First-principles data

We ran r2SCAN + spin-orbit coupling on negative charge carriers (e⁻) in half-Heusler HoPtBi (remark: The undoped crystal's own electrons and holes change the coefficient by 10 μV/K or more up to 10¹⁹ per cm³ at 300 K, up to 10²⁰ at 600 K and up to 10²⁰ at 900 K, and the second set's often at heavier doping and lower temperature too. Those values hang on the overlap, and on giving electrons and holes the same relaxation time. In the DFT code and without spin-orbit coupling, HSE06 gives these bands no gap) and found that its absolute Seebeck coefficient S(T = 900 K) at doping level N = 1e+18 cm⁻³ is -59 μV/K, its absolute Seebeck coefficient S(T = 900 K) at doping level N = 1e+19 cm⁻³ is -66 μV/K, its absolute Seebeck coefficient S(T = 900 K) at doping level N = 1e+20 cm⁻³ is -113 μV/K and its absolute Seebeck coefficient S(T = 900 K) at doping level N = 1e+21 cm⁻³ is -99 μV/K. When zircon-type ScPO4 is calculated with r²SCAN, the hole polaron coupling constant α is 4.3 and the Fröhlich α for electrons is 6.2.